MACE-MPA-0 (machine-learned potential) predicts that tetragonal barium iron arsenide ((001) in-plane biaxial strain of +1.2%) has a strain energy of 1.374 meV per atom and an average in-plane normal stress (+ tensile, − compressive) of 0.957 GPa.
DFT-PBE gives SiSn (P6<sub>3</sub>mc) a bulk modulus B<sub>0</sub> of 56 GPa.
DFT-PBE gives Sr<sub>2</sub>TiRuO<sub>6</sub> (P4/mmm) ((001) in-plane biaxial strain of +1.5%) an a of 5.694 angstrom, a c-axis length of 3.856 angstrom, a ρ<sub>calc</sub> of 5.580 g cm⁻³, a mean distance to the closest neighbouring atom of 2.126 angstrom, a shortest O nearest-neighbour distance of 1.928 angstrom and a distance from oxygen to the furthest atom in its first coordination sphere of 2.032 angstrom.
DFT-PBEsol gives rock-salt zirconium(III) nitride ((001) in-plane biaxial strain of +3%) a ρ<sub>calc</sub> of 7.050 g cm⁻³, a mean distance to the closest neighbouring atom of 2.253 angstrom, a shortest Zr nearest-neighbour distance of 2.253 angstrom, a distance from zirconium to the furthest atom in its first coordination sphere of 2.346 angstrom and an out-of-plane strain normal to (001) of -1.082 %. In experiments on unstrained ZrN (B1, Fm-3m), the density is 7.369 g/cm³ (calculated from X-ray lattice constant).
rSCAN gives Sn2SSe (R-3m) a V/N of 26 Å³ per atom.
hybrid DFT (HSE06) gives a two-dimensional (2D) nanosheet of GeBi<sub>2</sub>STe<sub>3</sub> (in-plane uniaxial ε = +4.5%, ⊥ shortest lattice translation) (remark: doubtful: the step to a band edge, which was taken from another method's bands, may not hold here) an E<sub>vac</sub> − E<sub>CBM</sub> of 5.3 eV.
DFT-PBE predicts that Sc<sub>3</sub>InN<sub>4</sub> (P4/mmm) has a calculated direct band gap of 0.328 eV.
DFT-PBEsol predicts that trisodium arsenide (P6<sub>3</sub>/mmc) (remark: without LO-TO splitting) has a highest optical phonon frequency at Γ of 212 1/cm.
DFT (LDA) predicts that YSc<sub>2</sub>N<sub>3</sub> (C2/m) (remark: doubtful: it includes the strain energy of another functional's geometry) has a formation energy per atom of -2.3 eV per atom.
SevenNet-0 (machine-learned potential) predicts that InGa<sub>3</sub>Al<sub>2</sub>Sb<sub>6</sub> (P3m1) has a lowest zone-center optical phonon frequency (negative if imaginary) of 24.08 1/cm.
DFT-PBE predicts that L12 Ni<sub>3</sub>Ge (Pm-3m) (constrained to the Ni<sub>3</sub>Si lattice) has a calculated bandgap energy of 0.0 eV.
DFT (r2SCAN) gives L12 Cu<sub>3</sub>Al a formation energy per atom of -0.2 eV per atom. Measurements on Cu3Al (phase not stated) find a formation enthalpy of -16.8 kcal/mol (298 K).